Computed values

We ran RPBE//rev-vdW-DF2 on the reaction MoCp2Cl2* → Mo(cyclo[CCHCHCHCH])CpCl2* + H* on Mo(110) precovered with 14.3 Zn per nm² (surface cell area 1.75 nm²) (remark: the barrier may be too high, as the path starts above the reactants' lowest state) and found that its intrinsic activation energy of the surface step, from the adsorbed reactant is 1.61 eV and its Ea,app (from the gas-phase reactant) is 1.59 eV.

We ran DD-r²SCAN on an oxygen divacancy (VO–VO) in ordered Hf0.5Zr0.5O2 (Pc, No. 7) (O site with Hf×2, Zr×2 at ⟨d⟩ = 2.19 Å plus O site with Hf×2, Zr×2 at ⟨d⟩ = 2.19 Å, spin moment 0 μB at q = 0, 1 μB at q = -1, metastable configuration for q = 0) (remark: one charge is never the lowest (negative U); such values missed their lab check) and found that its photon energy of vertical emission on electron capture at charge 0, if radiative is 0.30 eV and its vertical optical ionization energy, electron to the conduction band, initial charge state -1 is 1.75 eV.

When the band of the Si-O stretch of O bonded to Mo and Si (mixed with the Mo-O stretch of O bonded to Mo and Si; one mode per cell) at the reacting site after the step O-MoCl4* + NH3 → O-MoCl3(NH2)* + HCl (earlier: MoCl5 binds at O-H and loses Cl as HCl) on hydroxylated (101) face of α-cristobalite SiO2 with 4.9 OH nm⁻² present as single silanols (cell area 1.6 nm²) is calculated with r²SCAN+rVV10 (remark: not checked against measurements; the product may have lower forms), the infrared intensity per cell for polarization perpendicular to the surface is 360 km/mol.

When a Be atom occupying an In lattice site (BeIn) in rhombohedral indium gallium zinc oxide (R3m, No. 160) (ordered model, q = -1, Be relaxed off-site) is calculated with HSE06 (partly with r²SCAN force constants) + T-matrix (remark: not checked against measurements; the defect's scattering is probably a little low; a charged defect's resonance can depend on the cell's size; the real, disordered material conducts heat much less well), the lowest resonant phonon-scattering frequency, sharp or broad, from the scattering phase shifts is 4.1 THz.

When interstitial N in the subsurface of Ni/Si-terminated NiSi(010) (axis convention b < a < c, 10.4 N atoms per nm² (6 per cell), most weakly bound atom in the most stable subsurface site at 2.15–4.3 Å, other atoms of the layer left on the surface) is calculated with rev-vdW-DF2 (remark: this method missed its lab check on pure metals), the ΔE relative to on-surface N is 1.36 eV.

When tetragonal ruthenium dioxide (P4_2/mnm, No. 136) (rutile-type structure, shear on (110) along [001], other stresses relaxed) is calculated with r²SCAN (remark: run without spin, though a magnetic state lies lower at the highest stress), the strain along the plane normal under 21% shear is 0.8 % and the strain along the plane normal under 24.5% shear is 1.3 %.

When CH3OH* dissociation to CH3O* and H* on Ir(211) with 1.6 preadsorbed methylcyclopentadienyl groups per nm² (surface cell area 1.82 nm²) is calculated with r²SCAN+rVV10//rev-vdW-DF2 (remark: the same calculation in rev-vdW-DF2 missed its lab check on clean surfaces' barriers; any barrier to entering the layer is left out), the Ea,app (from the gas-phase reactant) is -0.47 eV.

When outward diffusion of F at the Si-terminated Mo3Si(110) surface (the most weakly bound atom of an adsorbed layer of 10.3 F atoms/nm² (7 per cell), with the others left on the surface, from its most stable site up to 2.15 Å deep to that on the surface) is calculated with rev-vdW-DF2 + harmonic transition-state theory (remark: not checked against measurements; the saddle leads to a state with another adatom moved), the log₁₀ rate constant (s⁻¹) at 200 °C is 10.7, the log₁₀ rate constant (s⁻¹) at 300 °C is 11.1 and the log₁₀ rate constant (s⁻¹) at 400 °C is 11.4.

When the etch step *TaOCl + *Cl → TaOCl2(g) (the Ta is an adatom, and takes Cl from the terrace) on Ta(110) with 3.3 Cl per nm² on its terrace (1.23 nm² cell) is calculated with RPBE//r²SCAN+rVV10 (remark: not checked against measurements; a higher saddle may lie on the way), the activation barrier is 1.06 eV and the activation energy of the reverse reaction, measured from the adsorbed products is 0.07 eV.

When the rhodium (100) surface with adsorbed NH3 (surface cell area 1.16 nm²) is calculated with r²SCAN+rVV10//rev-vdW-DF2, the mean adsorption energy per adsorbate at 0.9 per nm² (negative values mean binding) is -1.29 eV, the mean adsorption energy per adsorbate at 3.4 per nm² (negative values mean binding) is -1.11 eV, the mean adsorption energy per adsorbate at 5.2 per nm² (negative values mean binding) is -0.94 eV and the mean adsorption energy per adsorbate at 6.9 per nm² (negative values mean binding) is -0.79 eV.

We ran HSE06 on a Pb atom occupying a Hf lattice site (PbHf) in monoclinic hafnium oxide (charge -1, spin 1/2, about C1 symmetry, nucleus: O with 3 Hf at 2.12 to 2.21 Å and 1 Pb at 2.40 Å, 2.4 Å from the atom with the most spin) (remark: this charge is never the stable one) and found that its p-orbital spin population in the atom's PAW sphere is 0.051 electrons.

When the reaction GeH3SiH3(g) + H* → GeH3* + SiH4(g) (exchange with a surface group; the two bonds swap partners) at a surface Sn atom next to Ge on H-covered Ge(001)-2×1 (2.56 nm² cell) is calculated with rev-vdW-DF2//r²SCAN+rVV10 (remark: not checked against measurements), the activation barrier relative to the adsorbed state is 1.47 eV, the ΔETS with reactants at infinite separation as reference is 1.15 eV and the maximum uphill energy along the full pathway through desorption, from any state to any later one is 1.47 eV.

When B_Si with additional H near the SiO2/Si(001) interface of model 2 (Si side of interface 1, d = 2.8 Å) is calculated with HISS (remark: one site in one model; one charge is only metastable; the same calculation in HSE06 missed its lab check), the trap energy ET − EV for the -1/-2 transition, referenced to the Si valence band is 1.95 eV.

When Ru(C6H6)(chd) adsorbed on Ru(10-15) precovered with 1.2 chd per nm² (1.69 nm² cell, chd: 1,3-cyclohexadiene) is calculated with rev-vdW-DF2 (remark: an adsorbate's ring lies on the surface, and has nearly left its metal), the nearest-neighbour distance from adsorbate Ru to surface Ru is 2.66 angstrom, the shortest C-Ru distance (adsorbate C, surface Ru) is 2.11 angstrom, the longest Ru–C bond in the adsorbed species is 2.43 angstrom, the longest C-C bond length in the adsorbate is 1.54 angstrom, the d(Ru–H) in the adsorbate is 1.82 angstrom and the d(C–H) in the adsorbate is 1.15 angstrom.

When an In atom occupying a Zr lattice site (InZr) in m-zirconia (charge 0, spin 1/2, about C1 symmetry, nucleus: O with 2 Zr at 2.09 to 2.13 Å and 1 O at 2.33 Å, with the most spin) is calculated with HSE06 (remark: a lower, rearranged state exists), the p-orbital spin population in the atom's PAW sphere is 0.546 electrons.

When Ag on Si's site in Si2CN4 (Aea2) is calculated with DD-RSH-CAM (remark: the carriers may be the host's own; a charge may not be stable; a further charge may be stable), the highest thermodynamically stable charge state is 3 e.